At the DFT-LDA level, Sn₂Si₄C₃Ge₃ (P3m1) shows a DOS near E_F (about ±0.4 eV) of 0.224 states/eV per atom.

At the DFT-LDA level, pyrite-type iron ditelluride (remark: doubtful: the average over energy may be far from the value at the Fermi level itself, and can even change the other way) shows a DOS near E_F (about ±0.4 eV) of 0.368 states/eV per atom.

According to PBE+D3(BJ), AgCu₃O₈ (Amm2) has a DOS near E_F (about ±0.4 eV) of 0.614 states/eV per atom.

At the LAK level, TaWSe₄ (Pmmn) (+2% uniaxial strain parallel to [001]) (remark: doubtful) shows a DOS near E_F (about ±0.4 eV) of 0.406 states/eV per atom.

At the GGA-PBE level, Mo₉PtRuCu (P4mm) shows a DOS near E_F (about ±0.4 eV) of 0.861 states/eV per atom.

At the DFT-LDA level, CoCu (P6₃/mmc) shows a DOS near E_F (about ±0.4 eV) of 1.085 states/eV per atom, a spin polarization ratio near the Fermi energy of -62.55 % and a maximum site-projected spin moment of 1.537 Bohr magnetons.

According to PBE+D3(BJ), SnGeGaSb3S8 (Pm) has a DOS near E_F (about ±0.4 eV) of 0.199 states/eV per atom.

At the GGA-PBEsol level, Li₂VSe₂ (P-4m2) (ferromagnetic configuration) shows a DOS near E_F (about ±0.4 eV) of 0.442 states/eV per atom, a spin polarization ratio near the Fermi energy of 87.29 % and a maximum site-projected spin moment of 2.483 Bohr magnetons.

At the GGA-PBEsol level, NbW₂C₃ (P6₃/mmc) (remark: doubtful) shows a DOS near E_F (about ±0.4 eV) of 0.296 states/eV per atom.

According to MS2, InGaSeTe (Cm) (under biaxial strain of -1.5% in the (100) plane) has a DOS near E_F (about ±0.4 eV) of 0.394 states/eV per atom.

At the PBE+D3(BJ) level, VW₂MoS₈ (P3m1) shows a DOS near E_F (about ±0.4 eV) of 0.154 states/eV per atom, a spin polarization ratio near the Fermi energy of -23.52 % and a maximum site-projected spin moment of 0.718 Bohr magnetons.

At the GGA-PBE level, Pb₃Si₃C₄Ge₂ (P3m1) (-3% strain along [1-100], no Poisson relaxation) shows a DOS near E_F (about ±0.4 eV) of 0.185 states/eV per atom.